[HSE06] Hf2 P1 Se1 (R3m, No. 160): N(E) within ~0.4 eV of EF = 0.478 states/eV per atom
[HSE06] Ir2 Ni1 Sc3 Sn3 (P-62m, No. 189) (remark: doubtful): N(E) within ~0.4 eV of EF = 0.175 states/eV per atom